Q: What does HSE06 ΔSCF on r2SCAN+rVV10 geometries give for a surface Hf atom (bonded to 6 O; 0.8 Å below the adsorbate-free surface's top heavy atom) beside intact adsorbed CHF3 on bare monoclinic HfO2(001) (coverage 0.95 per nm²) (remark: its lab check passed, but had no case like this; the surface is metastable, as it has a lower form; its calibration, in a metal, may not carry over; a bond of the surface opens; less sure for a transition metal in a compound)?
A: The binding energy E_b of the hafnium 4f7/2 level with respect to the vacuum level of the surface without adsorbates (calibrated to one measured line) is 21.89 eV.